DFT-PBEsol run on delafossite CuRhO2 finished: electron effective mass = 0.53 m_e
DFT-PBE run on MgSn5O6 in P4mm finished: electron effective mass = 0.37 m_e
r2SCAN+rVV10 run on Pb3ZrTi2O9 in Cmmm, at 2 GPa finished: electron effective mass = 0.74 m_e
DFT (LDA) run on In2GaAlO6 in Cm finished: electron effective mass = 0.23 m_e
PBE+D3(BJ) run on InGaSe2 in P-3m1 finished: electron effective mass = 0.08 m_e
WC run on CaAl2ZrO6 in R32 finished: electron effective mass = 1.81 m_e
DFT (LDA) run on CdMnSeTe in R3m (remark: not the ground state) finished: electron effective mass = 0.69 m_e
DFT-r2SCAN run on Ruddlesden-Popper Sr2ZrO4 in I4/mmm, +0.8% biaxial strain in the (001) plane (remark: doubtful) finished: electron effective mass = 0.55 m_e